Compound, Space group, Method, Result
orthorhombic NaPu(CO3)2, Pmc21, r²SCAN, electron mass (along b) 29 m_e; electron mass (along c) 32 m_e
ZnAt2, P42/nmc, r2SCAN+rVV10, electron mass (in the ab plane) 0.15 m_e; electron mass (along c) 0.18 m_e
monoclinic PbCu2F6, C2/m, r²SCAN, electron mass (at 14° from the normal to the ab plane) 18 m_e; electron mass (along b) 27 m_e; electron mass (at 14° from a) 34 m_e
SrAs2S4, Cc, r2SCAN+rVV10, electron mass (at 16° from the normal to the ab plane) 0.96 m_e; electron mass (at 16° from a) 1.1 m_e; electron mass (along b) 3.0 m_e
C22H25NO5S, P1, r2SCAN+rVV10, electron mass (at 20° from [110]) 18 m_e
orthorhombic Ag3AsS4, Pmn21, r²SCAN, electron mass (along a) 0.19 m_e; electron mass (along b) 0.19 m_e; electron mass (along c) 0.22 m_e
monoclinic AsP5, Cm, r2SCAN+rVV10, electron mass (at 16° from [101]) 0.28 m_e; electron mass (along b) 0.34 m_e; electron mass (at 3° from [10−1]) 0.71 m_e
NaBa4Ge3S10Cl, P63, r2SCAN+rVV10, electron mass (in the ab plane) 0.70 m_e; electron mass (along c) 0.38 m_e
BaSrNp2O6, Cmmm, r²SCAN, electron mass (along b) 1.2 m_e; electron mass (along c) 2.6 m_e; electron mass (along a) 7.5 m_e
monoclinic C11H11ClO3, P21, r2SCAN+rVV10, electron mass (along a) 5.1 m_e; electron mass (along b) 8.2 m_e; electron mass (along c) 27 m_e
triclinic C2H6PONSCl2, P-1, r2SCAN+rVV10, electron mass (at 8° from b) 1.2 m_e; electron mass (at 24° from the normal to the bc plane) 1.6 m_e; electron mass (at 17° from [101]) 7.9 m_e
orthorhombic Li2S2O6·2H2O, Pnma, r2SCAN+rVV10, electron mass (along a) 1.6 m_e; electron mass (along b) 1.6 m_e
CsKPtF6, P-31c, r²SCAN, electron mass (in the ab plane) 25 m_e; electron mass (along c) 16 m_e
Rb2Pa2S5, Cmce, r2SCAN+rVV10, electron mass (along c) 5.2 m_e; electron mass (along b) 5.8 m_e; electron mass (along a) 33 m_e
orthorhombic Sr2ScGaTe5, Cmc21, r2SCAN+rVV10, electron mass (along a) 0.17 m_e; electron mass (along c) 0.32 m_e
Na3Nd2YTe6, C2/m, r2SCAN+rVV10, electron mass (along a) 0.40 m_e; electron mass (along b) 0.41 m_e; electron mass (normal to the ab plane) 0.59 m_e
triclinic C2H9ClFeN3O3S, P-1, r2SCAN+rVV10, electron mass (at 8° from [110]) 12 m_e; electron mass (at 10° from the normal to the ab plane) 46 m_e
triclinic C7H12Ag3N3O6S, P-1, r2SCAN+rVV10, electron mass (at 7° from [01−1]) 4.0 m_e; electron mass (at 22° from a) 6.1 m_e; electron mass (at 29° from [1−1−1]) 12 m_e
CaYV2O6, P21, r2SCAN+U, electron mass (along b) 2.6 m_e; electron mass (along a) 3.0 m_e
orthorhombic NaNiIrO4, Imma, r2SCAN+U, electron mass (along c) 0.28 m_e; electron mass (along a) 1.8 m_e; electron mass (along b) 9.3 m_e
orthorhombic AlMoO4, Cmmm, r2SCAN+U, electron mass (along b) 3.1 m_e; electron mass (along c) 3.5 m_e; electron mass (along a) 4.7 m_e
orthorhombic Cs2PuO3, Cmc21, r²SCAN, electron mass (along c) 36 m_e
tetragonal Ba8Bi5F, I-4, r2SCAN+rVV10, electron mass (in the ab plane) 0.48 m_e; electron mass (along c) 0.16 m_e
orthorhombic PbZnNiO4, Imma, r2SCAN+U, electron mass (along c) 0.23 m_e; electron mass (along a) 0.25 m_e; electron mass (along b) 0.29 m_e